Computed values

We ran ωB97X-D3(BJ) on the gas-phase oxidative addition WCp2 + SiH2Cl2 → WH(SiHCl2)Cp2 and found that its Hirshfeld charge of W in the first reactant is 0.20 e, its Si–H bond length (reacting bond, second reactant) is 1.47 Å, its Mayer's bond order for the reacting silicon-hydrogen bond in the second-listed reactant is 0.94 and its Hirshfeld charge on Si in the second reactant is 0.35 e.